Computed values

Formula & Space group & Case & Functional & Result \\
\hline
orthorhombic CuIr$_{3}$ & Cmmm & - & r2SCAN+SOC & density of states within about 0.2 eV of the Fermi level 1.367 states/eV per atom; mean Fermi velocity 2.931 10⁵ m/s \\
orthorhombic WAlS$_{4}$ & Cmmm & [100]–[001] shear strain: +3.6% & optPBE-vdW & density of states within about 0.2 eV of the Fermi level 0.618 states/eV per atom; energy relative to the unstrained cell 4.779 meV/atom; shear stress 2.171 GPa \\
rhombohedral silver indium diselenide & R-3m & uniaxial strain ∥ [1-100]: +1.5%, transverse dimensions constant & PBEsol & density of states within about 0.2 eV of the Fermi level 0.374 states/eV per atom; mean Fermi velocity 4.600 10⁵ m/s; energy relative to the unstrained cell 1.612 meV/atom; uniaxial stress, positive in tension 1.587 GPa \\
orthorhombic PtAlO$_{4}$ & Cmmm & - & PBEsol & density of states within about 0.2 eV of the Fermi level 0.419 states/eV per atom; shear modulus (Hill average) 106.6 GPa; Young's modulus (Hill average) 277.0 GPa; Drude plasma energy (mean over directions) 2.933 eV; resistivity times mean free path, ρλ (mean over directions) 16.63 10⁻¹⁶ Ω m²; Poisson's ratio (Hill average) 0.299 \\